DFT results

| compound | symmetry | method | formation enthalpy [eV per atom] |
|---|---|---|---|
| Ga36PN35 | P3m1 | r²SCANh | -0.64 |
| La | Im-3m | r²SCAN | 0.10 |